When an O atom (bonded to 2 In and 1 Ga at 1.86 to 2.09 Å) in low-density amorphous structure of InGaZnO4 at 4.75 grams per cubic centimetre (defect-free quenched configuration #2) is calculated with r2SCAN (remark: such values missed their lab check; a learned potential made the glass), the ¹⁷O quadrupolar coupling constant C_Q is 4.35 MHz and the electric-field-gradient (EFG) asymmetry η is 0.37.
We ran HSE06 ΔSCF on r2SCAN+rVV10 geometries on a C atom (bonded to 2 C and N) of intact adsorbed aniline on amorphous Al2O3 surface with F at an areal density of 7.2 atoms/nm² (adsorbed at a surface density of 0.90 × 10¹⁴ per cm²) (remark: its lab check passed, but had no case like this; one small patch, and a learned potential made the glass; the surface is metastable, as it has a lower form; a bond of the surface opens) and found that its carbon 1s ionisation energy referred to the adsorbate-free surface's vacuum level after calibration against a single measured line is 292.32 eV.
We ran transition-state theory on rev-vdW-DF2//r2SCAN+rVV10 on the reaction [C6H6N]* + Hf(NMe2)4 → NMe2* + [C6H6N]Hf(NMe2)3 (Hf(NMe2)4 = tetrakis(dimethylamido)hafnium) at a full inhibitor layer of aniline (bound by aniline + OH* → C6H6N* + H2O; 2.7 per nm²) on amorphous MoO3 with 4.1 OH per nm² (a model of molybdenum's native oxide) (1.46 nm² cell, gas at 10 Pa) (remark: not checked against measurements; a structure isn't fully relaxed; an inhibitor lifts off the surface, over an unknown barrier; from a constrained structure, not a true saddle; its electronic state is in doubt; one patch of a glass that a learned potential made; with estimated vibrations) and found that its lg(k/s⁻¹) for the reaction starting from the adsorbed state, 250 °C is 5.3.
We ran ωB97X-D3(BJ) on gaseous In(PH3)⁺ (singlet, cation of: (phosphine)indium) and found that its In Hirshfeld charge is 0.70 e and its Hirshfeld fragment charge q(phosphine) is 0.30 e.
We ran HSE06 on the B-vacancy pair (B_Al–v_Al) in wurtzite aluminum nitride (space group P6_3mc) (charge 0, spin 3/2, about C1 symmetry, nucleus: B with 4 N at 1.59 to 1.67 Å, part of the defect, 1.59 Å from the atom with the most spin) and found that its CQ(¹¹B) is -0.33 MHz, its EFG asymmetry (Vxx − Vyy)/Vzz is 0.67, its spin-up minus spin-down electron count in the atom's Voronoi cell is -0.012 electrons, its PAW-sphere s spin population of the atom is -0.005 electrons and its atomic p spin population ρp (PAW sphere) is -0.014 electrons.
We ran ωB97X-D3(BJ) on the gas-phase reaction Si(CH3)3(NHSi(CH3)3) + Si(NH2)(OSiH3)3 → Si(CH3)3(NHSi(OSiH3)3) + Si(CH3)3(NH2) (second reactant: a molecular model of an amino group on oxide; surface modeled: silicon oxynitride) and found that its d(Si-N) for the reacting bond of reactant 1 is 1.73 Å, its first-reactant Mayer bond order for the Si–N bond that undergoes reaction is 1.08, its Hirshfeld atomic charge of the silicon at the reaction centre in the first reactant is 0.42 e, its d(H–N) of the reacting bond in the second reactant is 1.01 Å and its BO_Mayer(H–N) of the reacting bond in reactant 2 is 0.93.
When wurtzite-structure AlN with 12.5% of its cation sites occupied by B (cell relaxed to zero stress, single Al42B6N48 SQS, all units switched together via the layered hexagonal phase) is calculated with r2SCAN (remark: not checked against measurements), the polarisation switching barrier is 295.7 meV per formula unit and the ΔE between final and initial polarization states, E_final − E_initial, with dopants kept on their original sites is 0.3 meV per formula unit.
We ran transition-state theory on r2SCAN+rVV10 on the reaction APTES → C9H22NO3Si* + H* (by C-H scission, with the H going to the surface's N; APTES = (3-aminopropyl)triethoxysilane) on bare TiN(100) (1.16 nm² cell, gas at 10 Pa) (remark: this method missed its lab check on sticking probabilities; crowded by its periodic images; with estimated vibrations) and found that its lg(A/s⁻¹) for the forward reaction of the adsorbed reactant, T = 250 °C is 14.6 and its lg(k/s⁻¹) for the reaction starting from the adsorbed state, 250 °C is 2.7.